1. diamond-cubic C, Ar(i) diffusion, q=0: r2SCAN (remark: only the highest hops were relaxed with spin polarisation; At the saddle of hop 1 the triplet is lower still, by 0.04 eV, so the defect may change its spin there) energy barrier for migration in at least the [0 1 0] direction 2.44 eV